{"formula": "cubic AlB₃N₄", "sg": "#215", "case": "uniaxial [110] strain of -1%", "xc": "HSE06", "calculated band gap [eV]": 4.87}